compound & space group & system & functional & wire-grid polarizer extinction ratio at 248 nm [dB] & transmittance of the wire-grid polariser at a wavelength of 248 nm [%] \\
\hline
Ta2NbN5 & #63 & gap: G0W0, wavelength: 248, period: 100, width: 30, height: 150 & Meep, on r2SCAN with the gap of G0W0 from r2SCAN & 43.1 & 41 \\